Compound & Case & Theory & Remark & Result \\
\hline
*CHCHCC → *CCHCC + *H on the Al/Ru-terminated RuAl(110) facet & - & harmonic transition-state theory on r2SCAN+rVV10//rev-vdW-DF2 & the same calculation in rev-vdW-DF2 missed its lab check on barriers; the slab's lower magnetic state isn't used & log10 of the forward rate constant in s⁻¹ (200 °C) 7.0; log10 of the forward rate constant in s⁻¹ (300 °C) 8.1; log10 of the forward rate constant in s⁻¹ (400 °C) 8.8; log10 of the backward rate constant in s⁻¹ (300 °C, per site at unit coverages) 6.5 \\
vacant O site near the boundary between non-crystalline La2O3 and non-crystalline HfO2 & site with 2 Hf and 2 La neighbors in amorphous HfO2, 0.5 Å away from interface 1 & hybrid DFT (HSE06) & one site in one model; the glass itself may hold the carrier; this method missed its lab check; includes rebonding & vertical level above valence band of amorphous La2O3 (charge -1 to 0) 3.27 eV; relaxation energy after the vertical transition (charge -1 to 0) 1.02 eV; mass-weighted displacement ΔQ between the charge states (0/-1) 9.6 amu^½ Å \\